With r2SCAN+rVV10, we obtain for the etch step (*O)2SiF2 + CF3(g) → (*O)SiF2(CF3) + *O• (CF3• breaking the Si-O back bond, from the Si side; once the site has reacted with 1 HF) on low-cristobalite SiO$_2$(101) surface with 4.9 F per 100 Å² (supercell cross-section 1.63 nm²) (remark: not checked against measurements) a reactant adsorption energy (negative if bound) of -0.21 eV and a product energy relative to the separated reactants of 2.18 eV.